Relaxed structures from a DFT study of these cases:
- bis(ethylcyclopentadienyl)ruthenium adsorbed on a full inhibitor layer of octylphosphonic acid (bound by OctPO3H2 + OH* → PC8H18O3* + H2O; 4.1 per nm²) on amorphous SiO2 with 4.1 OH per nm²
- the reaction [C8H17O3P]H* + Ru(EtCp)2 → [C8H17O3P]Ru(EtCp)* + EtCpH (Ru(EtCp)2 = bis(ethylcyclopentadienyl)ruthenium) at a full inhibitor layer of octylphosphonic acid (bound by OctPO3H2 + OH* → PC8H18O3* + H2O; 4.1 per nm²) on amorphous SiO2 with 4.1 OH per nm²
- bis(ethylcyclopentadienyl)ruthenium adsorbed on a full inhibitor layer of octylphosphonic acid (bound by OctPO3H2 + OH* → PC8H18O3* + H2O; 4.1 per nm²), less one molecule per cell, on amorphous SiO2 with 4.1 OH per nm²
- the reaction [C8H17O3P]H* + Ru(EtCp)2 → [C8H17O3P]Ru(EtCp)* + EtCpH (Ru(EtCp)2 = bis(ethylcyclopentadienyl)ruthenium) at a full inhibitor layer of octylphosphonic acid (bound by OctPO3H2 + OH* → PC8H18O3* + H2O; 4.1 per nm²), less one molecule per cell, on amorphous SiO2 with 4.1 OH per nm²
- the reaction O-H* + Ru(EtCp)2 → O-Ru(EtCp)* + EtCpH (Ru(EtCp)2 = bis(ethylcyclopentadienyl)ruthenium) at a full inhibitor layer of octylphosphonic acid (bound by OctPO3H2 + OH* → PC8H18O3* + H2O; 4.1 per nm²), less one molecule per cell, on amorphous SiO2 with 4.1 OH per nm²

They can include metastable forms and reference structures, such as a clean host or a free molecule. Learned potentials proposed many of the starting structures, and made any amorphous part.

A slab (C62H132O72P6RuSi29), relaxed in r2SCAN+rVV10 with the first 34 atoms held:
302
Lattice="12.0481 0 0 -0.1842 12.0409 0 0 0 37.5" pbc="T T F"
H 6.495 8.504 6
H 1.397 2.37 6.221
H 5.891 4.253 6.189
H 11.44 11.547 6.236
O 0.269 11.591 6.618
O 0.771 2.226 6.933
O 8.161 3.645 7.092
H 10.633 4.226 7.212
Si 6.606 3.958 7.436
Si 6.571 8.685 7.449
Si 0.771 0.764 7.654
O 7.192 10.182 7.744
H 2.94 4.14 7.884
Si 9.444 3.98 8.027
O 5.941 2.668 8.148
O 7.549 7.546 8.092
O 5.076 8.57 8.086
O 2.237 0.405 8.21
O 6.488 5.182 8.481
O 9.145 0.083 8.704
O 11.695 0.874 8.784
O 9.067 5.368 8.81
O 3.884 10.753 8.875
O 9.703 2.679 8.951
Si 7.654 6.183 8.968
Si 7.948 10.878 9.001
Si 3.326 0.06 9.347
Si 10.2 1.178 9.301
Si 4.285 9.267 9.312
O 8.806 9.659 9.647
O 2.968 8.441 9.835
O 6.863 11.426 10.101
O 5.329 9.28 10.562
O 2.308 11.819 10.685
Si 2.99 4.295 9.331
O 2.929 5.886 9.492
O 4.47 1.172 9.667
Si 5.36 2.531 9.686
O 4.373 3.766 9.976
O 1.789 3.555 10.134
O 7.346 6.427 10.546
Si 2.824 7.031 10.596
O 10.285 1.07 10.905
O 6.472 2.651 10.903
Si 9.218 9.473 11.204
O 1.391 6.86 11.339
O 10.722 9.977 11.425
O 11.703 3.235 11.523
O 4.137 7.016 11.563
O 9.005 3.169 11.746
Si 1.272 3.314 11.653
O 9 7.978 11.738
Si 7.112 11.462 11.69
Si 10.413 2.353 11.896
Si 4.951 8.393 11.905
Si 7.665 7.081 11.993
Si 1.992 0.31 12.122
Si 7.58 2.461 12.089
O 8.257 10.42 12.082
O 7.825 0.863 12.153
O 1.958 1.939 12.221
O 0.292 11.861 12.294
O 6.396 7.995 12.504
O 1.618 4.601 12.594
O 5.823 11.08 12.591
Si 11.456 10.593 12.719
Si 1.108 6.139 12.776
O 3.9 9.206 12.843
O 7.954 6.064 13.201
O 0.338 9.381 13.231
O 11.617 6.177 13.326
O 2.696 11.602 13.262
O 10.643 1.829 13.396
O 7.339 2.818 13.688
O 1.867 7.16 13.807
O 10.398 11.194 13.812
Si 3.287 10.243 13.929
Si 5.876 11.173 14.213
Si 10.376 0.642 14.439
Si 1.094 8.497 14.358
O 6.269 0.666 14.523
O 4.05 4.874 14.472
O 7.125 10.229 14.707
H 3.127 4.685 14.798
Si 7.939 6.36 14.836
Si 11.065 6.666 14.797
O 9.529 7.04 14.808
Si 7.456 1.686 14.864
O 6.298 5.726 14.907
O 2.24 9.49 14.917
O 4.521 10.659 14.88
O 8.866 0.884 14.987
O -0.074 7.931 15.326
O 1.661 4.523 15.501
O 7.302 7.828 15.45
O 11.494 0.84 15.609
P 4.985 5.396 15.608
H 4.44 7.721 15.689
H 9.773 9.478 15.682
O 11.36 5.482 15.9
P 7.447 9.279 15.899
O 8.43 5.249 15.99
H 3.16 6.695 16.305
C 4.241 6.864 16.339
O 7.056 2.149 16.387
P 0.56 4.693 16.472
C 9.052 9.691 16.47
H 9.048 10.775 16.618
O 5.149 4.36 16.71
H 4.684 2.863 16.829
O 11.954 3.366 16.948
H 2.141 0.13 17.02
P 11.849 0.162 17.006
O 4.647 1.873 17.031
H 10.928 3.395 16.978
O 6.395 9.485 17.002
O 11.627 10.735 16.994
O 9.464 3.3 17.14
H 6.178 10.484 17.166
O 5.991 11.904 17.163
H 1.578 1.784 17.276
P 6.074 1.333 17.353
H 6.436 4.369 17.448
P 8.668 4.558 17.354
C 1.406 0.746 17.549
H 10.308 1.595 17.686
H 1.511 6.495 17.734
H 3.842 9.112 17.687
C 4.709 7.135 17.769
H 5.784 7.333 17.765
H 8.879 8.011 17.829
H 10.468 8.767 17.753
C 9.398 8.972 17.781
O 10.739 0.77 17.976
O 7.281 4.393 18.037
C 1.094 5.513 17.976
H 10.329 6.13 18.13
H 3.046 4.594 18.206
H 4.569 6.232 18.369
C 3.973 8.309 18.42
C 9.494 5.588 18.574
H 0.211 5.687 18.596
C 2.097 4.644 18.749
H 2.962 7.986 18.697
H 1.717 3.618 18.805
H 8.218 0.425 18.911
H 8.767 6.326 18.92
H 9.497 10.804 18.854
C 6.494 1.71 19.043
H 8.59 2.13 18.955
C 9.056 9.815 19.006
C 1.517 0.52 19.067
H 7.971 9.954 19.068
H 3.377 11.897 19.073
H 6.245 2.741 19.293
H 5.521 9.505 19.316
H 0.921 11.575 19.315
C 7.941 1.369 19.386
H 3.375 1.57 19.373
H 10.721 4.023 19.424
C 2.941 0.591 19.603
H 5.809 1.059 19.593
H 0.886 1.251 19.586
H 11.394 8.244 19.718
C 4.689 8.876 19.651
C 9.937 4.715 19.754
H 11.551 9.974 19.843
H 9.097 4.089 20.077
H 2.625 6.213 20.124
H 5.922 7.16 20.073
C 2.308 5.165 20.164
H 4.003 9.54 20.193
C 11.102 9.102 20.335
C 9.585 9.259 20.325
H 10.061 0.2 20.649
H 4.323 4.52 20.592
H 11.271 6.159 20.645
C 5.249 7.836 20.615
H 9.107 8.299 20.561
H 1.341 5.161 20.684
H 10.24 1.927 20.803
C 8.199 1.26 20.882
H 3.098 3.294 20.885
C 10.429 5.522 20.945
C 3.31 4.366 20.988
H 4.442 7.206 21.01
H 1.637 9.342 21
C 3.006 0.325 21.105
H 9.292 9.945 21.131
H 4.841 11.625 21.078
C 9.678 1.07 21.194
H 1.28 7.644 21.2
H 7.623 0.423 21.294
H 9.639 6.207 21.275
H 2.334 11.406 21.322
H 7.831 2.162 21.393
H 6.739 9.188 21.372
H 4.893 1.28 21.516
H 2.418 1.082 21.641
C 4.425 0.297 21.659
C 1.146 8.624 21.67
C 11.704 8.943 21.724
H 11.613 3.929 21.778
C 6.023 8.456 21.771
H 7.451 6.866 21.943
C 10.848 4.643 22.114
H 11.179 8.152 22.274
H 11.544 9.866 22.297
H 11.926 0.037 22.431
H 9.993 4.038 22.441
H 5.339 9.023 22.416
C 3.261 4.744 22.464
H 11.936 1.776 22.616
H 3.382 5.83 22.562
C 6.774 7.425 22.602
C 9.97 0.914 22.679
H 2.257 4.519 22.851
H 2.899 8.428 22.944
C 11.46 0.859 22.988
H 5.301 4.339 23.026
H 0.239 5.987 22.971
H 6.06 6.689 22.988
C 1.829 8.64 23.029
H 9.48 0.005 23.056
H 4.236 2.947 23.113
H 6.3 11.118 23.097
C 4.322 11.965 23.132
H 9.521 1.75 23.232
C 4.292 4.023 23.323
C 11.386 5.445 23.289
H 3.822 11 23.291
H 8.304 8.752 23.374
H 6.448 0.788 23.459
H 1.72 9.616 23.51
H 10.65 6.211 23.56
H 3.947 0.655 23.727
H 1.395 7.894 23.7
C 7.566 8.037 23.749
C 5.749 11.881 23.658
H 0.279 3.741 24.2
H 8.102 7.277 24.323
H 1.529 11.947 24.271
H 1.662 1.658 24.432
H 6.908 8.575 24.437
C 11.76 0.713 24.474
C 11.705 4.591 24.509
H 6.923 2.686 24.641
C 1.202 0.727 24.779
C 4.104 4.243 24.824
H 3.487 6.339 24.804
H 11.13 11.822 24.844
H 10.773 4.165 24.9
H 11.261 1.526 25.013
H 5.219 6.101 24.981
H 3.111 3.873 25.111
C 5.796 11.571 25.146
H 1.371 5.653 25.254
C 4.243 5.697 25.261
H 11.631 7.364 25.321
C 7.625 3.004 25.397
H 4.83 3.637 25.374
H 5.274 10.636 25.365
H 6.82 11.48 25.515
C 0.379 5.358 25.615
H 5.497 0.327 25.716
H 7.079 5.152 25.729
H 1.402 0.635 25.849
H 8.835 1.158 25.775
C 8.635 2.195 26.002
C 7.709 4.31 25.969
C 11.682 6.598 26.097
H 4.145 5.792 26.345
H 10.656 6.352 26.38
H 0.555 4.685 26.462
C 9.359 2.994 26.947
C 8.771 4.302 26.924
H 0.127 7.043 26.963
H 11.435 2.586 27.061
H 4.368 2.434 27.432
H 9.073 5.139 27.534
Ru 7.263 2.874 27.553
C 10.563 2.568 27.728
H 5.924 0.305 27.97
H 10.442 1.524 28.031
C 5.202 2.415 28.118
H 8.544 11.931 28.139
C 6.028 1.286 28.405
H 11.097 4.461 28.645
C 10.848 3.44 28.943
C 5.672 3.513 28.9
H 5.259 4.51 28.911
H 7.381 10.945 29.023
C 8.231 11.619 29.138
C 7.018 1.674 29.364
H 11.69 3.049 29.516
H 9.975 3.488 29.598
H 9.043 11.051 29.594
C 6.79 3.056 29.665
C 8.05 0.789 29.989
H 8.945 1.382 30.199
H 7.365 3.649 30.361
H 7.679 0.446 30.963

A slab (C62H132O72P6RuSi29), relaxed in r2SCAN+rVV10 with the first 34 atoms held:
302
Lattice="12.0481 0 0 -0.1842 12.0409 0 0 0 37.5" pbc="T T F"
H 6.495 8.504 6
H 1.397 2.37 6.221
H 5.891 4.253 6.189
H 11.44 11.547 6.236
O 0.269 11.591 6.618
O 0.771 2.226 6.933
O 8.161 3.645 7.092
H 10.633 4.226 7.212
Si 6.606 3.958 7.436
Si 6.571 8.685 7.449
Si 0.771 0.764 7.654
O 7.192 10.182 7.744
H 2.94 4.14 7.884
Si 9.444 3.98 8.027
O 5.941 2.668 8.148
O 7.549 7.546 8.092
O 5.076 8.57 8.086
O 2.237 0.405 8.21
O 6.488 5.182 8.481
O 9.145 0.083 8.704
O 11.695 0.874 8.784
O 9.067 5.368 8.81
O 3.884 10.753 8.875
O 9.703 2.679 8.951
Si 7.654 6.183 8.968
Si 7.948 10.878 9.001
Si 3.326 0.06 9.347
Si 10.2 1.178 9.301
Si 4.285 9.267 9.312
O 8.806 9.659 9.647
O 2.968 8.441 9.835
O 6.863 11.426 10.101
O 5.329 9.28 10.562
O 2.308 11.819 10.685
Si 2.989 4.296 9.331
O 2.93 5.887 9.493
O 4.47 1.172 9.667
Si 5.359 2.531 9.686
O 4.373 3.766 9.976
O 1.788 3.558 10.135
O 7.347 6.428 10.545
Si 2.825 7.032 10.598
O 10.284 1.07 10.905
O 6.47 2.651 10.904
Si 9.225 9.474 11.201
O 1.393 6.858 11.343
O 10.73 9.976 11.416
O 11.702 3.236 11.521
O 4.139 7.017 11.563
O 9.002 3.169 11.742
Si 1.271 3.315 11.654
O 9.005 7.979 11.733
Si 7.116 11.458 11.691
Si 10.411 2.356 11.892
Si 4.954 8.393 11.906
Si 7.671 7.083 11.991
Si 1.995 0.311 12.123
Si 7.578 2.46 12.09
O 8.266 10.421 12.081
O 7.822 0.862 12.153
O 1.959 1.941 12.22
O 0.296 11.862 12.298
O 6.4 7.995 12.504
O 1.616 4.6 12.598
O 5.837 11.064 12.602
Si 11.46 10.59 12.713
Si 1.11 6.14 12.782
O 3.902 9.207 12.843
O 7.97 6.069 13.198
O 0.341 9.379 13.226
O 11.62 6.175 13.337
O 2.704 11.606 13.261
O 10.637 1.83 13.391
O 7.34 2.816 13.69
O 1.87 7.164 13.808
O 10.394 11.188 13.799
Si 3.292 10.244 13.929
Si 5.884 11.166 14.225
Si 10.373 0.636 14.426
O 4.041 4.902 14.423
Si 1.096 8.501 14.359
O 6.269 0.663 14.522
O 7.13 10.23 14.741
H 3.123 4.707 14.756
Si 7.942 6.368 14.833
Si 11.067 6.673 14.806
O 9.532 7.049 14.812
Si 7.458 1.68 14.864
O 6.298 5.736 14.877
O 2.242 9.495 14.915
O 4.525 10.653 14.884
O 8.867 0.876 14.983
O -0.071 7.938 15.329
O 1.663 4.551 15.507
O 7.304 7.827 15.464
O 11.499 0.832 15.587
P 4.984 5.388 15.568
H 4.447 7.719 15.738
H 9.775 9.487 15.686
O 11.358 5.499 15.921
P 7.454 9.273 15.926
O 8.424 5.263 15.996
O 7.063 2.136 16.39
H 3.175 6.673 16.351
C 4.258 6.836 16.356
P 0.553 4.689 16.472
C 9.065 9.682 16.49
O 5.153 4.321 16.637
H 9.056 10.765 16.652
H 4.69 2.843 16.787
H 2.179 0.145 16.871
O 11.941 3.346 16.896
H 10.915 3.386 16.944
O 11.658 10.705 16.931
P 11.885 0.132 16.961
O 4.651 1.857 17.016
O 6.408 9.469 17.04
O 9.453 3.308 17.14
H 6.186 10.466 17.199
O 5.996 11.89 17.167
H 1.597 1.766 17.26
P 6.076 1.321 17.351
H 6.428 4.351 17.413
P 8.654 4.563 17.357
C 1.455 0.708 17.47
H 10.373 1.561 17.695
H 5.865 7.201 17.738
H 10.508 8.735 17.731
H 1.514 6.435 17.807
C 4.787 7.016 17.777
H 8.914 7.989 17.835
C 9.44 8.947 17.785
H 4.009 9.027 17.949
O 10.799 0.73 17.967
O 7.256 4.396 18.021
C 1.077 5.454 18.01
H 3.01 4.498 18.235
H 10.31 6.121 18.173
H 4.664 6.071 18.312
H 0.187 5.621 18.624
C 9.467 5.578 18.602
C 4.117 8.134 18.572
H 1.656 3.515 18.76
C 2.051 4.537 18.762
H 3.099 7.823 18.843
H 8.185 0.377 18.912
H 8.601 2.073 18.924
H 9.602 10.757 18.887
H 3.501 11.81 18.863
C 1.623 0.375 18.961
C 6.495 1.707 19.04
H 8.739 6.312 18.953
C 9.129 9.78 19.024
H 8.048 9.957 19.082
H 1.056 11.404 19.141
H 3.46 1.443 19.335
H 6.275 2.749 19.275
C 7.936 1.336 19.376
H 10.665 3.975 19.418
C 3.058 0.434 19.471
H 0.991 1.048 19.554
H 5.797 1.082 19.602
H 5.786 9.072 19.552
C 9.897 4.675 19.766
H 11.469 8.22 19.767
C 4.905 8.484 19.84
H 5.976 6.623 19.974
H 11.61 9.94 20.04
H 9.046 4.058 20.074
C 2.251 4.969 20.209
H 2.626 5.998 20.24
C 9.618 9.184 20.341
C 11.134 9.03 20.428
H 10.037 0.135 20.549
H 9.14 8.212 20.521
H 4.298 9.13 20.486
H 4.195 4.099 20.562
C 5.378 7.268 20.627
H 10.274 1.849 20.736
H 1.274 4.986 20.71
H 11.28 6.042 20.712
C 3.131 0.013 20.934
C 8.22 1.238 20.869
H 2.848 3.014 20.863
H 4.516 6.663 20.935
H 4.985 11.351 20.852
C 3.183 4.051 20.989
C 10.414 5.428 20.986
H 2.458 11.076 21.035
C 9.701 1.001 21.13
H 9.285 9.837 21.159
H 7.628 0.425 21.307
H 9.649 6.126 21.344
H 1.631 9.154 21.341
H 7.895 2.159 21.375
H 1.22 7.457 21.393
H 2.532 0.701 21.546
C 4.352 11.95 21.52
H 4.997 0.903 21.578
H 7.019 8.293 21.567
H 11.511 3.73 21.709
H 7.384 5.799 21.663
C 6.222 7.593 21.85
C 11.627 8.765 21.846
C 1.06 8.41 21.909
C 10.792 4.462 22.101
H 11.777 11.918 22.168
H 11.042 7.95 22.292
H 9.904 3.881 22.384
H -0.003 1.595 22.488
C 3.233 4.373 22.478
C 6.841 6.337 22.452
H 11.43 9.646 22.469
C 10.055 0.785 22.591
H 3.58 5.403 22.618
H 5.617 8.108 22.608
C 11.556 0.668 22.815
H 6.039 5.663 22.772
H 3.804 10.355 22.841
H 5.146 3.484 22.931
H 2.212 4.341 22.881
H 6.32 10.475 22.865
C 4.336 11.315 22.902
H 3.788 2.381 23.026
H 9.376 11.918 22.961
H 0.231 5.684 23.058
H 9.662 1.611 23.2
C 4.104 3.402 23.268
C 11.386 5.114 23.342
H 8.62 7.24 23.293
H 2.663 8.05 23.338
C 1.604 8.325 23.329
C 5.696 11.072 23.542
C 7.775 6.624 23.616
H 3.743 11.941 23.578
H 6.219 12.026 23.68
H 10.673 5.839 23.752
H 1.502 9.283 23.847
H 1.063 7.58 23.918
H 1.65 11.618 23.867
H 0.403 3.36 23.951
H 8.183 5.706 24.047
H 8.456 9.53 24.114
C 11.92 0.372 24.262
H 1.84 1.295 24.255
C 11.762 4.084 24.402
H 7.267 7.173 24.413
C 1.371 0.336 24.499
H 11.3 11.452 24.542
H 10.869 3.509 24.68
H 10.627 8.041 24.688
H 5.021 9.402 24.739
C 4.035 3.591 24.782
H 4.024 5.77 24.84
H 11.451 1.119 24.914
C 9.148 9.702 24.925
C 5.54 10.357 24.879
H 5.627 5.052 25.008
H 2.993 3.478 25.102
C 10.294 8.911 25.233
H 4.591 2.781 25.267
C 4.573 4.931 25.274
H 1.18 5.322 25.375
H 6.493 10.145 25.364
H 1.617 0.098 25.537
H 4.935 10.954 25.567
C 0.352 4.663 25.662
C 9.084 10.767 25.874
H 8.336 11.545 25.896
H 10.951 6.26 26.044
H 0.8 3.848 26.239
H 4.495 5.014 26.359
C 10.934 9.488 26.372
C 11.421 5.418 26.554
H 8.15 6.065 26.629
H 6.18 7.909 26.57
H 11.837 9.124 26.842
C 10.192 10.646 26.774
H 10.62 4.753 26.892
Ru 8.924 8.871 26.934
C 8.045 6.905 27.299
C 7.005 7.881 27.265
H 11.919 5.815 27.441
H 11.599 0.182 27.476
H 9.323 1.153 27.457
C 10.578 11.616 27.846
C 9.629 0.499 28.275
C 7.248 8.815 28.319
C 8.923 7.235 28.375
H 6.635 9.673 28.557
H 8.571 11.964 28.585
H 9.808 6.685 28.652
H 10.963 11.067 28.709
C 8.436 8.42 29.016
H 9.937 1.134 29.107
H 11.078 8.921 29.601
H 8.905 10.166 30.126
C 9.012 9.082 30.229
C 10.47 8.725 30.487
H 10.58 7.668 30.736
H 8.412 8.802 31.103
H 10.874 9.303 31.318

A slab (C62H132O72P6RuSi29), relaxed in r2SCAN+rVV10 with the first 34 atoms held:
302
Lattice="12.0481 0 0 -0.1842 12.0409 0 0 0 37.5" pbc="T T F"
H 6.495 8.504 6
H 1.397 2.37 6.221
H 5.891 4.253 6.189
H 11.44 11.547 6.236
O 0.269 11.591 6.618
O 0.771 2.226 6.933
O 8.161 3.645 7.092
H 10.633 4.226 7.212
Si 6.606 3.958 7.436
Si 6.571 8.685 7.449
Si 0.771 0.764 7.654
O 7.192 10.182 7.744
H 2.94 4.14 7.884
Si 9.444 3.98 8.027
O 5.941 2.668 8.148
O 7.549 7.546 8.092
O 5.076 8.57 8.086
O 2.237 0.405 8.21
O 6.488 5.182 8.481
O 9.145 0.083 8.704
O 11.695 0.874 8.784
O 9.067 5.368 8.81
O 3.884 10.753 8.875
O 9.703 2.679 8.951
Si 7.654 6.183 8.968
Si 7.948 10.878 9.001
Si 3.326 0.06 9.347
Si 10.2 1.178 9.301
Si 4.285 9.267 9.312
O 8.806 9.659 9.647
O 2.968 8.441 9.835
O 6.863 11.426 10.101
O 5.329 9.28 10.562
O 2.308 11.819 10.685
Si 2.99 4.295 9.331
O 2.931 5.885 9.492
O 4.47 1.172 9.667
Si 5.361 2.53 9.687
O 4.374 3.764 9.976
O 1.788 3.555 10.133
O 7.344 6.428 10.545
Si 2.825 7.031 10.596
O 10.283 1.068 10.905
O 6.473 2.65 10.903
Si 9.219 9.472 11.203
O 1.392 6.86 11.338
O 10.723 9.975 11.423
O 11.703 3.232 11.523
O 4.138 7.017 11.563
O 9.006 3.165 11.749
Si 1.271 3.313 11.652
O 9 7.977 11.735
Si 7.112 11.459 11.691
Si 10.414 2.349 11.898
Si 4.951 8.394 11.906
Si 7.665 7.081 11.991
Si 1.992 0.309 12.122
Si 7.58 2.458 12.092
O 8.258 10.418 12.082
O 7.824 0.861 12.155
O 1.958 1.939 12.221
O 0.291 11.861 12.293
O 6.396 7.994 12.505
O 1.616 4.6 12.593
O 5.825 11.075 12.594
Si 11.459 10.59 12.716
Si 1.107 6.139 12.775
O 3.9 9.207 12.844
O 7.956 6.063 13.196
O 0.344 9.38 13.225
O 11.614 6.181 13.321
O 2.695 11.601 13.262
O 10.647 1.822 13.397
O 7.338 2.813 13.691
O 1.867 7.159 13.806
O 10.4 11.187 13.811
Si 3.286 10.242 13.93
Si 5.876 11.168 14.217
Si 10.379 0.634 14.439
Si 1.094 8.496 14.356
O 6.272 0.659 14.529
O 4.043 4.89 14.452
O 7.118 10.217 14.716
H 3.121 4.698 14.778
Si 7.938 6.358 14.831
Si 11.062 6.669 14.792
O 9.526 7.046 14.804
Si 7.46 1.679 14.866
O 6.298 5.721 14.898
O 2.239 9.489 14.918
O 4.518 10.66 14.883
O 8.87 0.877 14.987
O -0.077 7.933 15.322
O 1.661 4.531 15.489
O 7.299 7.818 15.459
O 11.496 0.826 15.611
P 4.985 5.383 15.594
H 4.447 7.711 15.737
H 9.76 9.48 15.702
O 11.356 5.484 15.893
P 7.435 9.269 15.91
O 8.435 5.24 15.975
H 3.173 6.671 16.348
O 7.063 2.141 16.39
C 4.256 6.837 16.366
P 0.555 4.688 16.457
C 9.036 9.691 16.489
H 9.025 10.775 16.634
O 5.149 4.324 16.673
H 4.685 2.833 16.815
O 11.951 3.353 16.911
H 2.144 0.126 17.002
P 11.849 0.151 17.009
O 4.655 1.846 17.034
H 10.925 3.387 16.955
O 6.376 9.466 17.01
O 11.618 10.723 17.003
O 9.463 3.299 17.138
H 6.169 10.464 17.181
O 6.02 11.892 17.179
H 1.577 1.772 17.295
P 8.664 4.556 17.344
P 6.087 1.322 17.36
H 6.433 4.35 17.422
C 1.411 0.727 17.55
H 10.316 1.593 17.687
H 1.509 6.47 17.746
C 4.753 7.06 17.795
H 5.828 7.259 17.776
H 10.449 8.763 17.773
H 3.908 9.048 17.829
C 9.381 8.975 17.802
H 8.855 8.018 17.855
O 10.746 0.769 17.98
O 7.272 4.395 18.017
C 1.079 5.49 17.973
H 10.317 6.133 18.129
H 3.022 4.56 18.239
H 4.627 6.134 18.362
C 4.037 8.204 18.514
C 9.479 5.59 18.567
H 0.188 5.669 18.582
H 1.672 3.578 18.781
C 2.058 4.603 18.755
H 3.026 7.878 18.788
H 8.233 0.433 18.904
H 8.604 2.139 18.948
H 8.748 6.326 18.908
H 9.503 10.807 18.871
C 6.508 1.716 19.045
C 9.047 9.825 19.023
H 3.404 11.873 19.031
C 1.535 0.47 19.062
H 7.963 9.982 19.078
H 6.262 2.75 19.285
H 0.951 11.516 19.29
C 7.958 1.377 19.383
H 3.384 1.533 19.392
H 10.697 4.021 19.429
H 5.642 9.285 19.447
C 2.963 0.541 19.591
H 5.825 1.072 19.606
H 0.902 1.184 19.602
C 9.913 4.716 19.752
H 11.369 8.243 19.753
C 4.782 8.684 19.764
H 11.535 9.972 19.901
H 9.068 4.093 20.068
H 5.942 6.899 20.097
C 2.226 5.096 20.185
H 2.572 6.135 20.177
C 9.557 9.262 20.345
H 4.132 9.355 20.34
C 11.074 9.096 20.375
H 10.087 0.206 20.619
H 9.073 8.303 20.571
H 4.196 4.36 20.675
H 1.238 5.11 20.665
H 11.258 6.137 20.664
C 5.296 7.572 20.673
H 10.268 1.932 20.785
C 8.228 1.263 20.876
H 2.907 3.196 20.941
C 10.396 5.52 20.949
C 3.166 4.258 21.041
H 4.461 6.955 21.03
H 4.889 11.563 20.975
C 3.045 0.219 21.081
H 1.605 9.269 21.083
C 9.71 1.071 21.175
H 9.258 9.944 21.152
H 7.656 0.423 21.288
H 9.615 6.224 21.258
H 1.207 7.58 21.285
H 2.385 11.287 21.262
H 7.863 2.162 21.394
H 4.92 1.177 21.545
H 6.82 8.833 21.508
C 4.471 0.178 21.618
H 2.454 0.948 21.653
C 1.085 8.567 21.746
H 11.527 3.906 21.818
C 11.65 8.917 21.773
H 7.474 6.455 21.909
C 6.09 8.093 21.863
C 10.766 4.635 22.13
H 11.099 8.134 22.309
H 11.498 9.84 22.348
H 11.97 0.034 22.369
H 9.89 4.046 22.43
C 3.089 4.658 22.509
H 11.979 1.768 22.599
H 3.263 5.737 22.594
C 6.828 6.992 22.615
H 5.425 8.63 22.553
C 10.015 0.902 22.655
H 2.063 4.492 22.866
H 6.343 10.824 22.852
C 11.507 0.841 22.951
H 0.147 5.959 23.034
H 6.103 6.253 22.974
H 9.344 12.03 23.028
H 5.086 4.145 23.129
H 2.805 8.326 23.059
C 1.742 8.576 23.119
C 4.405 11.728 23.054
H 9.571 1.731 23.221
H 3.934 2.827 23.248
H 3.876 10.771 23.155
C 11.28 5.426 23.322
H 6.575 0.45 23.375
C 4.053 3.905 23.416
H 8.41 8.233 23.427
C 5.848 11.549 23.508
H 10.545 6.198 23.575
H 1.657 9.561 23.586
H 4.08 0.387 23.73
C 7.66 7.516 23.777
H 1.267 7.854 23.79
H 1.599 11.934 24.182
H 0.156 3.725 24.257
H 8.185 6.71 24.296
C 11.819 0.655 24.429
H 1.705 1.637 24.411
H 6.762 2.355 24.408
C 11.556 4.563 24.546
H 7.032 8.033 24.509
C 1.263 0.685 24.725
H 3.248 6.301 24.8
H 11.207 11.746 24.772
H 10.614 4.118 24.89
C 3.851 4.203 24.901
H 4.983 6.063 24.941
H 11.309 1.441 24.998
C 5.952 11.098 24.956
H 5.4 10.167 25.116
C 7.41 2.732 25.185
H 2.848 3.868 25.196
C 4.013 5.676 25.266
H 6.989 10.929 25.258
H 6.706 4.843 25.445
H 1.155 5.671 25.371
H 11.34 7.306 25.418
H 4.56 3.609 25.486
H 5.535 11.858 25.621
H 8.724 0.98 25.659
C 7.379 4.051 25.732
C 0.165 5.328 25.693
H 1.472 0.554 25.789
C 8.445 2.006 25.854
C 11.402 6.524 26.179
H 3.943 5.824 26.346
H 10.379 6.228 26.424
H 0.34 4.642 26.528
C 8.392 4.135 26.734
C 9.067 2.872 26.813
H 4.178 1.729 27.004
H 11.153 2.563 27.024
H 11.848 6.97 27.07
Ru 6.954 2.612 27.32
H 8.607 5.002 27.338
C 10.258 2.55 27.66
C 4.937 1.893 27.754
H 5.784 11.953 27.866
H 10.172 1.524 28.029
C 5.885 0.93 28.214
H 4.616 4.03 28.348
H 8.471 11.845 28.323
C 5.168 3.109 28.466
H 10.687 4.519 28.465
C 10.462 3.513 28.823
C 6.712 1.538 29.212
H 7.381 10.863 29.299
C 8.145 11.641 29.345
C 6.262 2.891 29.361
H 9.562 3.574 29.439
H 11.291 3.192 29.454
H 8.991 11.239 29.904
C 7.791 0.865 30.002
H 6.68 3.619 30.04
H 8.605 1.575 30.172
H 7.397 0.616 30.995
